crystal & system & theory & remark & sum of the lowest formation energy and the long-range migration barrier, charge +1 [eV] \\
\hline
interstitial H in amorphous In-Ga-Zn oxide (In:Ga:Zn = 2:2:1) & 168-atom sample no. 2, Fermi level at the conduction band minimum, against ½H2 & HISS & a learned potential made the glass; the activation energy is too high, to judge by measurements & 0.63 \\
interstitial H in amorphous In-Sn-Zn oxide (In:Sn:Zn = 1:1:1) & 150-atom sample no. 5, Fermi level at the conduction band minimum, against ½H2 & HISS & a learned potential made the glass; the activation energy is too high, to judge by measurements on In-Ga-Zn oxides & 0.40 \\
hydrogen interstitial (H_i) in a-In-Ga-Zn-O with In:Ga:Zn = 1:4:1 & number of atoms: 174, sample index: 6, Fermi level: CBM, reference: ½H2 & HISS & a learned potential made the glass; the activation energy is too high, to judge by measurements & 1.07 \\
H interstitial in amorphous In-W-O (In:W = 5:1) & number of atoms: 165, sample index: 4, Fermi level: CBM, reference: ½H2 & HSE06 (relaxed in HSE06) & a learned potential made the glass; the activation energy is too high, to judge by measurements on In-Ga-Zn oxides & 0.39 \\
H interstitial in amorphous In-Ti-O (In:Ti = 5:1) & mean over samples, EF = E_CBM, vs. ½H2 & DD-PBE0 & a learned potential made the glass; the activation energy is too high, to judge by measurements on In-Ga-Zn oxides & 0.54 \\
interstitial H in amorphous In-Hf oxide (In:Hf = 5:1) & 155-atom sample no. 1, Fermi level at the conduction band minimum, against ½H2 & DD-PBE0 & a learned potential made the glass; the activation energy is too high, to judge by measurements on In-Ga-Zn oxides & 0.59 \\
interstitial H in amorphous In-Sn oxide (In:Sn = 9:1) & 153-atom sample no. 1, Fermi level at the conduction band minimum, against ½H2 & r²SCAN & a learned potential made the glass; the activation energy is too high, to judge by measurements on In-Ga-Zn oxides & -0.48 \\
H interstitial in amorphous In-Sn-O (In:Sn = 5:1) & number of atoms: 155, sample index: 3, Fermi level: CBM, reference: ½H2 & DD-PBE0 & a learned potential made the glass; the activation energy is too high, to judge by measurements on In-Ga-Zn oxides & -0.04 \\